Calculations on the (101) surface of Pt4Ag [I4/m] (9.9 Å film) with DFT (LDA) (remark: doubtful: it includes the strain energy of another functional's geometry) yield a surface energy per unit area of 2.4 J/m². With RPA@r²SCAN, we obtain for RhIrPt2 [F222, #22] a formation energy referenced to the I4/mmm phases of RhPt3 and RhIr3 of 34.56 meV atom⁻¹. Calculations on Tl3AgH4 [Imm2, #44] with DFT-HSE06 yield an effective mass of electrons of 0.31 m_0. With DFT-HSE06, we obtain for K2SnSeTe [P21/m, #11] a ρ of 3.360 g/cm³, an average distance from each atom to its closest neighbor of 2.946 Å, a lattice constant a of 9.251 Å, a b-axis lattice constant of 4.485 Å, a cell length c of 9.850 Å and a β angle of the conventional unit cell of 102.6 deg. Calculations on SrPd2Al [P63/mmc] with PET-OMAD-S (machine-learned potential) yield a bulk modulus B0 of 58 GPa. With DFT-r2SCAN, we obtain for ZrWSi [Pnma, #62] a mean atomic volume of 17 Å^3/atom. Calculations on a thin (001)-oriented layer of In2HfO5 (thickness ≈ 11 Å, indices referred to the ordered cell, V substituted for the outermost In) with DFT-PBEsol (remark: doubtful) yield a largest single-site spin moment (m_max) of 1.350 Bohr magnetons. With PET-OMat-S (machine-learned potential), we obtain for ordered Ag2Te0.5Se2.5 [I4/m, #87] (remark: without LO-TO splitting) a highest phonon wavenumber at q = 0 (without LO–TO splitting) of 151 cm-1.